GGA-PBE gives ordered Sc0.75In0.25N in Pmmm, no. 47 an energy relative to the Fmmm order of -2.042 meV/atom.
GGA-PBEsol gives ordered GaTe0.5Se0.5 in Pbcm, no. 57 (remark: doubtful: it includes the strain energy of another functional's geometry) an energy relative to the Fmmm order of -5.188 meV/atom.
SCAN predicts that ordered InTe0.5S0.5 in P21/m, no. 11 (remark: doubtful: it includes the strain energy of another functional's geometry) has an energy relative to the Fmmm order of -9.052 meV/atom.